First-principles data

When NbPdSi (P63/mmc) is calculated with LDA+SOC, the density of states within about 0.2 eV of the Fermi level is 0.559 states/eV per atom.
We ran WC on ordered Sn0.5Ge0.5S2 (I-4, #82) and found that its calculated band gap is 2.09 eV.